Ta4FeP (space group P4/mcc), (110) surface, Ta-terminated, with FeP beneath
functional: r2SCAN meta-GGA
vacuum work function: 3.89 eV

LuIr3B2 (space group P6/mmm), (11-21) surface, LuIr2B2-terminated, with Ir beneath
functional: r2SCAN meta-GGA
vacuum work function: 4.74 eV

cubic Laves phase ErAl2, (111) surface, terminated by a half layer of Er, with Al beneath
functional: r2SCAN meta-GGA
vacuum work function: 3.63 eV

Y4Ag3Au (space group P4/mmm), (001) surface, Ag-terminated, with Y, Ag, Y and Ag beneath
functional: r2SCAN meta-GGA
vacuum work function: 4.00 eV

CeNiGe2 (space group Cmcm), (001) surface, ending in CeNiGe2 over CeNiGe2
functional: r2SCAN meta-GGA
vacuum work function: 3.89 eV

MnRuO4 (space group I41md), (110) surface, terminated by 2 O, with MnRu beneath
functional: r2SCAN meta-GGA
vacuum work function: 6.40 eV

Sb2Se (space group P-3m1), (0001) surface, Sb-terminated, with Sb and Se beneath
functional: r²SCAN+rVV10
vacuum work function: 4.57 eV

Ti8Al4CO3 (space group P-3m1), (10-11) surface, Al-terminated, with Ti, Ti, Al, O and Ti beneath
functional: r2SCAN meta-GGA
vacuum work function: 3.69 eV

YAu2 (space group I4/mmm), (001) surface, Au-terminated, with Y beneath
functional: r2SCAN meta-GGA
vacuum work function: 4.66 eV

Ba3Ru2IrO9 (space group R-3m), (10-11) surface, terminated by a half layer of BaO, with Ba beneath
functional: r2SCAN meta-GGA
vacuum work function: 2.90 eV

LaPtGa2Ge (space group I4mm), (001) surface, ending in half a plane of La over Pt
functional: r2SCAN meta-GGA
vacuum work function: 2.78 eV

L12 Ti3Al, (110) surface, terminated by a half layer of TiAl, with 2 Ti beneath
functional: r2SCAN meta-GGA
vacuum work function: 4.08 eV

Ca4Fe9O17 (space group C2), (110) surface, terminated by 2 O, with 2 Fe beneath
functional: r2SCAN meta-GGA
vacuum work function: 4.74 eV

NbPtSi (space group Pnma), (210) surface, Si-terminated, with Nb beneath
functional: r2SCAN meta-GGA
vacuum work function: 4.66 eV

monoclinic NiP2 (space group C2/c), (001) surface, ending in P over Ni
functional: r2SCAN meta-GGA
vacuum work function: 5.19 eV

Ag6CrSiO8 (space group I41/amd), (101) surface, O-terminated, with 2 O beneath
functional: r2SCAN meta-GGA
vacuum work function: 6.23 eV

Fe7SnN2 (space group P4/mmm), (001) surface, N-terminated, with 2 Fe beneath
functional: r2SCAN meta-GGA
vacuum work function: 4.29 eV

ZrTiInN (space group P-3m1), (10-11) surface, In-terminated, with Ti and N beneath
functional: r2SCAN meta-GGA
vacuum work function: 3.96 eV

ScCo6Al5 (space group Cmmm), (021) surface, terminated by a half layer of Sc, with Co beneath
functional: r2SCAN meta-GGA
vacuum work function: 3.65 eV

YAl2 (space group Fd-3m), (100) surface, ending in 2 Al over Y
functional: r2SCAN meta-GGA
vacuum work function: 4.15 eV

YZn12 (space group I4/mmm), (110) surface, terminated by a half layer of Zn, with 2 Zn and 2 Zn beneath
functional: r2SCAN meta-GGA
vacuum work function: 4.49 eV

YCo2RhSi2 (space group Imma), (011) surface, Si-terminated, with Si and Co2Rh2 beneath
functional: r2SCAN meta-GGA
vacuum work function: 4.84 eV

Ru (space group P63/mmc), (0001) surface, ending in Ru over Ru
functional: r2SCAN meta-GGA
vacuum work function: 5.00 eV
measured: Ru (hcp, P63/mmc): work function 5.4 eV (single crystal, (0001) face)

CsCl-type ScAg, (111) surface, terminated by a half layer of Ag, with Sc beneath
functional: r2SCAN meta-GGA
vacuum work function: 3.21 eV